Calculated properties

When Sc substituting for Ti in Ta5Ti2C7 in R-3m (16.7% Sc) is calculated with GAM, the density of states within about 0.4 eV of the Fermi level is 0.289 states/eV per atom. When ordered In₀.₈Ga₀.₂As₀.₂Sb₀.₈ in I4̄m2 is calculated with SevenNet-l3i5 (machine-learned potential), the lowest optical phonon at the zone centre (negative if imaginary) is 30.13 cm⁻¹.